| compound | space group | system | functional | remark | result |
|---|---|---|---|---|---|
| monoclinic zirconium(IV) oxide | P2_1/c, #14 | germanium-for-zirconium substitution, charge -1, spin 1/2, about C1 symmetry, nucleus: Zr with 7 O at 2.04 to 2.28 Å, 3.65 Å from the atom with the most spin | DD-PBE0 on HSE06 geometries | this charge is never the stable one | quadrupole interaction constant eQV_zz/h for zirconium-91 -21.8 MHz; spin-up minus spin-down electron count in the atom's Voronoi cell 0.011 electrons |
| ordered Hf0.5Zr0.5O2 | Pc, #7 | oxygen vacancy complexed with a nitrogen-for-oxygen substitution, polar orthorhombic phase, Hf and Zr in alternate (001) planes, charge 0, spin 1/2, on the O site with 1 Hf and 2 Zr at a mean 2.11 Å and the O site with 2 Hf and 2 Zr at a mean 2.19 Å, about C1 symmetry, nucleus: Zr with 5 O at 2.04 to 2.26 Å and 1 N at 2.07 Å, 3.93 Å from the atom with the most spin | DFT-HSE06 | - | quadrupole interaction constant eQV_zz/h for zirconium-91 -43.0 MHz; EFG asymmetry parameter η 0.33; spin-up minus spin-down electron count in the atom's Voronoi cell 0.137 electrons; spin-up minus spin-down s occupation in the atom's PAW sphere 0.008 electrons; p-orbital spin population in the atom's PAW sphere 0.003 electrons; N_d↑ − N_d↓ in the atom's PAW sphere 0.042 electrons |